Simulation summary

[HSE06 hybrid DFT] wurtzite AlN (P63mc), Ga on Al's site next to a vacancy of Al, charge 0, spin 3/2, about Cs symmetry, nucleus: N with 3 Al at 1.86 to 1.88 Å, with the most spin, mean of 2 alike: ¹⁴N isotropic hyperfine coupling constant = 10.5 MHz, axial part b of the ¹⁴N hyperfine interaction (A∥ = a_iso + 2b) = 10.8 MHz, quadrupolar coupling constant C_Q for nitrogen-14 = 4.69 MHz, asymmetry parameter of the electric-field-gradient (EFG) tensor = 0.03, atomic spin population (Voronoi partitioning) = 0.706 electrons, PAW-sphere s spin population of the atom = 0.020 electrons
[HSE06 hybrid DFT] wurtzite GaN (P63mc), Cd on Ga's site next to interstitial Ga, charge +1, spin 1/2, about Cs symmetry, nucleus: N with 4 Ga at 1.93 to 1.99 Å, 1.93 Å from the atom with the most spin (remark: this charge is never the stable one): ¹⁴N isotropic hyperfine coupling constant = 29.4 MHz, axial part b of the ¹⁴N hyperfine interaction (A∥ = a_iso + 2b) = 4.24 MHz, quadrupolar coupling constant C_Q for nitrogen-14 = -1.46 MHz, asymmetry parameter of the electric-field-gradient (EFG) tensor = 0.38, atomic spin population (Voronoi partitioning) = 0.080 electrons, PAW-sphere s spin population of the atom = 0.010 electrons
[HSE06 hybrid DFT] BN (F-43m), O on N's site next to Si on B's site, charge +1, spin 1/2, about Cs symmetry, nucleus: N with 4 B at 1.51 to 1.57 Å, 1.51 Å from the atom with the most spin, mean of 2 alike (remark: this charge is never the stable one): ¹⁴N isotropic hyperfine coupling constant = 5.88 MHz, axial part b of the ¹⁴N hyperfine interaction (A∥ = a_iso + 2b) = 1.76 MHz, quadrupolar coupling constant C_Q for nitrogen-14 = 0.29 MHz, asymmetry parameter of the electric-field-gradient (EFG) tensor = 0.24, atomic spin population (Voronoi partitioning) = 0.034 electrons, PAW-sphere s spin population of the atom = 0.002 electrons